Simulation summary

formula & symmetry & functional & result \\
\hline
La8Ni2C & C2/m & r2SCAN & carbon 2p occupation number per atom 3.1; occupied C 2p band center relative to the Fermi level -1.91 eV \\
Cr₅Os & P4/mmm & r2SCAN & chromium 3d occupation number per atom 5.0; occupied Cr 3d band center relative to the Fermi level -2.86 eV; osmium 5d occupation number per atom 6.9; occupied Os 5d band center relative to the Fermi level -3.62 eV \\
BaAgBi₂ & P4/nmm & r2SCAN+rVV10 & bismuth 6p occupation number per atom 3.9; occupied Bi 6p band center relative to the Fermi level -1.77 eV \\
Ca₆Rh₂Sn & Immm & r2SCAN & rhodium 4d occupation number per atom 9.0; occupied Rh 4d band center relative to the Fermi level -1.95 eV; tin 5s occupation number per atom 1.7; occupied Sn 5s band center relative to the Fermi level -7.17 eV; tin 5p occupation number per atom 4.3; occupied Sn 5p band center relative to the Fermi level -1.72 eV \\
trititanium pentaoxide (Ti₃O₅) & Cmc2₁ & r2SCAN+U & titanium 3d occupation number per atom 2.0; DOS-weighted average of E − E_VBM over occupied Ti 3d states -4.47 eV; oxygen 2p occupation number per atom 5.0; DOS-weighted average of E − E_VBM over occupied O 2p states -5.35 eV \\
Y5Ru2In2 & Cmce & r2SCAN & indium 5p occupation number per atom 2.3; occupied In 5p band center relative to the Fermi level -1.73 eV \\
V2Co2GaSb & I-42d & r2SCAN & vanadium 3d occupation number per atom 3.9; DOS-weighted average of E − E_VBM over occupied V 3d states -1.41 eV; cobalt 3d occupation number per atom 8.0; DOS-weighted average of E − E_VBM over occupied Co 3d states -1.68 eV; gallium 4s occupation number per atom 1.3; DOS-weighted average of E − E_VBM over occupied Ga 4s states -6.45 eV \\
Sc₂Zr₈O₁₉ & P4̄m2 & r2SCAN & scandium 3d occupation number per atom 1.2; DOS-weighted average of E − E_VBM over occupied Sc 3d states -2.91 eV; zirconium 4d occupation number per atom 1.7; DOS-weighted average of E − E_VBM over occupied Zr 4d states -3.70 eV; oxygen 2p occupation number per atom 4.9; DOS-weighted average of E − E_VBM over occupied O 2p states -2.61 eV \\
Y₂CoGeO₆ & P2₁/c & r2SCAN+U & yttrium 4d occupation number per atom 1.2; DOS-weighted average of E − E_VBM over occupied Y 4d states -3.42 eV; cobalt 3d occupation number per atom 7.2; DOS-weighted average of E − E_VBM over occupied Co 3d states -2.63 eV; germanium 4s occupation number per atom 0.6; DOS-weighted average of E − E_VBM over occupied Ge 4s states -8.02 eV \\
Cs2Tl3OsO6 & C2/m & r2SCAN & cesium 5p occupation number per atom 5.9; occupied Cs 5p band center relative to the Fermi level -8.88 eV; thallium 6s occupation number per atom 1.7; occupied Tl 6s band center relative to the Fermi level -5.04 eV; thallium 6p occupation number per atom 0.7; occupied Tl 6p band center relative to the Fermi level -4.02 eV \\
WPd₅Ag₂ & I4/mmm & r2SCAN & tungsten 5d occupation number per atom 4.7; occupied W 5d band center relative to the Fermi level -3.50 eV; palladium 4d occupation number per atom 9.3; occupied Pd 4d band center relative to the Fermi level -3.29 eV; silver 4d occupation number per atom 9.9; occupied Ag 4d band center relative to the Fermi level -4.46 eV \\
BaAl & R3̄m & r2SCAN+rVV10 & barium 5p occupation number per atom 6.0; occupied Ba 5p band center relative to the Fermi level -14.26 eV; aluminum 3p occupation number per atom 2.8; occupied Al 3p band center relative to the Fermi level -1.77 eV \\
Sc₄NiPt₃ & Pmmm & r2SCAN & scandium 3d occupation number per atom 1.8; occupied Sc 3d band center relative to the Fermi level -2.84 eV; nickel 3d occupation number per atom 8.9; occupied Ni 3d band center relative to the Fermi level -1.86 eV; platinum 5d occupation number per atom 9.0; occupied Pt 5d band center relative to the Fermi level -3.92 eV \\
Ru₂Ir & Cmcm & r2SCAN & ruthenium 4d occupation number per atom 7.1; occupied Ru 4d band center relative to the Fermi level -3.43 eV; iridium 5d occupation number per atom 7.8; occupied Ir 5d band center relative to the Fermi level -4.10 eV \\
LaCrAl₁₁ & C2/m & r2SCAN & aluminum 3p occupation number per atom 2.1; occupied Al 3p band center relative to the Fermi level -4.08 eV \\
Ag2Mg3(AsO4)3 & C2/c & r2SCAN & silver 4d occupation number per atom 9.6; DOS-weighted average of E − E_VBM over occupied Ag 4d states -2.67 eV; arsenic 4s occupation number per atom 0.5; DOS-weighted average of E − E_VBM over occupied As 4s states -9.30 eV; arsenic 4p occupation number per atom 1.2; DOS-weighted average of E − E_VBM over occupied As 4p states -5.61 eV \\